First-principles data

With rev-vdW-DF2, we obtain for the band of the Si-O stretch of O bonded to Hf and Si (mixed with the Hf-O stretch of O bonded to Hf and Si; one mode per cell) at the reacting site before the step O-HfCl3* + H2O2 → O-HfCl2(OOH)* + HCl (earlier: HfCl4 binds at O-H and loses Cl as HCl) on α-cristobalite SiO2(101) with a single-silanol density of 4.9 nm⁻² (1.6 nm² cell) (remark: not checked against measurements) an infrared intensity I_⊥ (per cell, field perpendicular to the surface plane) of 340 km/mol. With rev-vdW-DF2, we obtain for the band of the bend of SiH bonded to three Si (2 modes per cell) at the reacting site after the step SiH2Cl2(g) → SiH2Cl* + Cl* (at two neighbouring top atoms (bare Si and bare Si)) on otherwise H-terminated Si(111) (1.2 nm² cell) (remark: not checked against measurements; the product may have lower forms) an infrared intensity I_⊥ (per cell, field perpendicular to the surface plane) of 0.0 km/mol. Calculations on the band of the N-C stretch of CH2 bonded to C and N (mixed with the rock of CH3 bonded to C; C-C stretch of CH3 bonded to C; one mode per cell) at the reacting site after the step N-Hf(NH2)(NEtMe)2* + NH3 → N-Hf(NH2)2(NEtMe)* + HNEtMe (earlier: Hf(NEtMe)4 binds at N-H and loses NEtMe as HNEtMe, then NH3 replaces the grafted group's NEtMe with NH2, releasing HNEtMe) on β-Si3N4(0001) with 6.0 NH2/nm² and 6.0 NH/nm² (1.5 nm² cell) with PBEsol (remark: not checked against measurements; the product may have lower forms) yield an infrared intensity I_⊥ (per cell, field perpendicular to the surface plane) of 1.0 km/mol. Calculations on the band of the twist of NH2 bonded to two Hf (mixed with the wag of NH2 bonded to two Hf; one mode per cell) at the reacting site before the step N-H* + SiMe3(NMe2) → N-SiMe3* + HNMe2 on aminated monoclinic HfO2(001), with 3.8 bridging NH2 and 3.8 bridging OH per nm² (1.1 nm² cell) with r²SCAN+rVV10 (remark: not checked against measurements; less sure, as it couples to atoms that were held) yield an infrared intensity I_⊥ (per cell, field perpendicular to the surface plane) of 0.2 km/mol.